According to BEEF-vdW on rev-vdW-DF2 geometries, an ordered monolayer of the thiol C12H26S (R-SH → RS* + H*, R = dodecyl, H* on a surface anion) on bare monoclinic WO3(001) (3.69 molecules per nm², 2 per cell) (remark: not checked against measurements; protons moved, so the layer isn't quite the equation's product) has a SAM formation energy per molecule vs the unfunctionalized surface and gas-phase precursor (negative if exothermic) of -1.32 eV.
According to optB88-vdW on rev-vdW-DF2 geometries, an ordered monolayer of the alcohol C18H38O (R-OH → RO* + H*, R = octadecyl, H* on a surface anion) on adsorbate-free anatase TiO₂(101) (molecules packed at 2.58 per nm², 1 to a cell) (remark: not checked against measurements; protons moved, so the layer isn't quite the equation's product) has a SAM formation energy per molecule vs the unfunctionalized surface and gas-phase precursor (negative if exothermic) of -3.10 eV.
At the BEEF-vdW on rev-vdW-DF2 geometries level, an ordered monolayer of the thiol C10H5F17S (R-SH → RS* + ½ H2, R = 1H,1H,2H,2H-perfluorodecyl) on pristine (0001) facet of Ru (molecules packed at 3.17 per nm², 2 to a cell) (remark: not checked against measurements) shows a SAM formation energy per molecule vs the unfunctionalized surface and gas-phase precursor (negative if exothermic) of -2.51 eV and a bare-surface work function Φ0 of 5.23 eV.
According to optB88-vdW on rev-vdW-DF2 geometries, an ordered monolayer of the thiol C4H10S (R-SH → RS* + ½ H2, R = butyl) on bare TiN(100) (4.48 molecules per nm², 2 per cell) (remark: not checked against measurements) has a SAM formation energy per molecule vs the unfunctionalized surface and gas-phase precursor (negative if exothermic) of -1.63 eV.